Computed values

1. Ba4AlIn3Sn4H4 (P3m1): hybrid DFT (HSE06) energy of mixing from BaInSnH and BaAlSnH in the P3m1 structure 0.809 meV/atom